First-principles data

AlNb$_4$C$_2$ [No. 194], wavelength: 633, thickness: 10
functional: r²SCAN
yellowness (b*): 3
chroma in the L*a*b* color space: 3
flat-surface solar absorptance: 46 %
visible light transmittance of a film 10 nm thick: 21 %
width of the spectral range with hyperbolic behavior: 0.00 eV
polarization contrast in reflectance at 633 nm: 5 points

AgAlO2 [P63/mmc]
functional: r²SCAN+U
density: 6.29 g cm⁻³
E$_{compound}$ − E$_{competing}$ phases: -59 meV/atom

La3SiTe2 [Fddd]
functional: r²SCAN+rVV10
E$_f$: -1.58 eV/atom

β-tellurium trioxide
functional: r²SCAN
clamped-ion permittivity ε$_∞$ computed with the r2SCAN functional: 4.54

FeMn$_3$Nd$_2$Si$_4$ [No. 115]
functional: r²SCAN
density: 6.01 g cm⁻³
E$_{compound}$ − E$_{competing}$ phases: -1 meV/atom
DOS(E$_F$): 0.20 per eV per atom

ZnSiAsP [No. 24], temperature: 300
functional: HSE06
κ$_L$,c (300 K, BTE, HSE06): 19.12 W/m·K

CdMg$_2$S$_3$ [No. 43]
functional: HSE06
calculated E$_g$: 3.61 eV

ZrCa$_2$O$_4$ [No. 55]
functional: ensemble Monte Carlo (on r²SCAN's valleys corrected by HSE06)
transient electron drift velocity averaged over the initial 50 nm at 300 kV/cm: 0.734 10⁷ cm/s
electron v$_d$ (300 kV/cm): 0.75 10⁷ cm/s